DFT-r2SCAN run on PtMgY2O6 (P21/c) finished: main component Vzz of the EFG tensor at Y = -8.47 ×10²¹ V/m², yttrium electric field gradient (EFG) asymmetry parameter = 0.47, main component Vzz of the EFG tensor at Mg = -0.36 ×10²¹ V/m², magnesium electric field gradient (EFG) asymmetry parameter = 0.85, Mg NQCC (absolute value) = 1.71 MHz, frequency of the uppermost Mg NQR line = 0.464 MHz
DFT-r2SCAN run on CoFeCaSi2 (I-4m2) finished: main component Vzz of the EFG tensor at Co = 0.78 ×10²¹ V/m², cobalt electric field gradient (EFG) asymmetry parameter = 0.24, Co NQCC (absolute value) = 7.88 MHz, frequency of the uppermost Co NQR line = 1.68 MHz, main component Vzz of the EFG tensor at Si = 3.28 ×10²¹ V/m², silicon electric field gradient (EFG) asymmetry parameter = 0.45
r2SCAN+U+rVV10 run on CoTl6Cl8 (R-3m) finished: main component Vzz of the EFG tensor at Co = 7.50 ×10²¹ V/m², cobalt electric field gradient (EFG) asymmetry parameter = 0.00, Co NQCC (absolute value) = 76.2 MHz, frequency of the uppermost Co NQR line = 16.3 MHz
r2SCAN+U+rVV10 run on RbPbCo2Cl8 (R-3) finished: main component Vzz of the EFG tensor at Co = 1.82 ×10²¹ V/m², cobalt electric field gradient (EFG) asymmetry parameter = 0.00, Co NQCC (absolute value) = 18.5 MHz, frequency of the uppermost Co NQR line = 3.97 MHz
DFT-r2SCAN run on Hf4MgLa8O20 (Pm) finished: main component Vzz of the EFG tensor at Mg = -1.83 ×10²¹ V/m², magnesium electric field gradient (EFG) asymmetry parameter = 0.75, Mg NQCC (absolute value) = 8.80 MHz, frequency of the uppermost Mg NQR line = 2.42 MHz
DFT-r2SCAN run on GaRhTh (P-62m) finished: main component Vzz of the EFG tensor at Th = 26.6 ×10²¹ V/m², thorium electric field gradient (EFG) asymmetry parameter = 0.56, Th NQCC (absolute value) = 2002 MHz, frequency of the uppermost Th NQR line = 570 MHz, main component Vzz of the EFG tensor at Ga = -5.66 ×10²¹ V/m², gallium electric field gradient (EFG) asymmetry parameter = 0.23
DFT-r2SCAN run on AlBaF5 (C2/c) finished: main component Vzz of the EFG tensor at Ba = 5.37 ×10²¹ V/m², barium electric field gradient (EFG) asymmetry parameter = 0.90, Ba NQCC (absolute value) = 30.6 MHz, frequency of the uppermost Ba NQR line = 17.3 MHz, main component Vzz of the EFG tensor at Al = 2.67 ×10²¹ V/m², aluminum electric field gradient (EFG) asymmetry parameter = 0.04
DFT-r2SCAN run on NbSiAs (P4/nmm) finished: main component Vzz of the EFG tensor at As = 2.13 ×10²¹ V/m², arsenic electric field gradient (EFG) asymmetry parameter = 0.00, As NQCC (absolute value) = 16.0 MHz, frequency of the uppermost As NQR line = 8.02 MHz